crystal & symmetry & theory & highest spin moment of any atom [μ_B] \\
\hline
GdCuO2 & R-3m & optB88-vdW+U & 6.831 \\